Calculated properties

ZnNbF₆ [Fm-3m, cubic] by vdW-DF-C09 (remark: without LO-TO splitting) -> highest optical phonon frequency at Γ 696 1/cm